DFT results

We ran PET-OMAD-S (machine-learned potential) on Ta5NbN6 in No. 174 and found that its elastic constant C44 is 198.4 GPa, its ν_VRH is 0.251, its longitudinal sound speed in the polycrystalline material is 6.263 km s⁻¹, its transverse elastic wave velocity in the polycrystal is 3.612 km s⁻¹ and its Debye temperature derived from elastic moduli is 532.7 K.